First-principles data

Compound & System & Functional & Remark & ¹⁷O quadrupolar coupling constant C_Q [MHz] \\
\hline
amorphous InGaZnO4 & O atom (bonded to 4 Zn; 3.64 Å from the defect) at interstitial H (charge -1; as H on metal; nearest metals Zn at 1.8 Å, In at 1.8 Å, In at 2.6 Å, In at 3.2 Å and Ga at 3.3 Å) & HSE06 on r2SCAN geometries & such values missed their lab check; a learned potential made the glass; usually not the lowest form at this charge; includes a lasting rearrangement of the glass & 3.16 \\